Simulation summary

Compound, Space group, Case, Functional, Lattice constant a [Å], Lattice constant c [Å], Density [g/cm³], Mean distance to the nearest neighbour [Å], Mean distance from the Mn site to its 4 nearest neighbours [Å]
Mn2STe, P3m1, at 1.5 GPa, GGA-PBE, 4.141, 6.942, 4.341, 2.476, 2.571